rutile tin dioxide (P4_2/mnm, tetragonal), In dopant on a Sn site, charge 0, spin 1/2, about Cs symmetry, nucleus: Sn with 6 O at 2.06 to 2.08 Å, 3.69 Å from the atom with the most spin / r2SCAN on HSE06 geometries (remark: the isotropic part lacks core polarization) / isotropic ¹¹⁹Sn hyperfine coupling a: 22.9 MHz / axial ¹¹⁹Sn hyperfine coupling b (A∥ = a + 2b): -0.38 MHz